Computed values

| Formula | Symmetry | Method | γ$_s$ [J/m^2] | Work function [eV] | measured |
|---|---|---|---|---|---|
| orthorhombic ZrSc$_2$O | Cmmm, #65 | r2SCAN+rVV10, for its lowest face | 1.48 | 3.63 | - |
| orthorhombic PtSi$_2$ | Pnnm, #58 | r2SCAN, for its lowest face | 0.91 | 4.70 | - |
| hexagonal ZrO | P$\bar{6}$2m, #189 | r2SCAN, for its lowest face | 1.68 | 3.14 | - |
| AlB2-type CrB$_2$ | P6/mmm, #191 | r2SCAN, for its lowest face | 2.14 | 4.94 | work function = 3.2 eV (298 K) |
| D022 VPt3 | I4/mmm | r2SCAN, for its lowest face | 1.90 | 5.16 | - |
| AlB2-type VB$_2$ | - | r2SCAN, for its lowest face | 2.15 | 4.68 | work function = 3.95 eV (thermionic constant term, thermionic emission) |
| hexagonal Bi$_3$In$_3$Zr$_{10}$ | P$\bar{6}$2m, #189 | r2SCAN, for its lowest face | 1.30 | 3.44 | - |
| tetragonal BiY$_2$O$_2$ | I4/mmm, #139 | r2SCAN, for its lowest face | 0.84 | 3.57 | - |